{"formula": "(101)-oriented tetragonal TaCu surface", "sg": "P4/nmm, #129", "case": "10.4 Å thick", "xc": "AM05", "theoretical band gap [eV]": 0.00}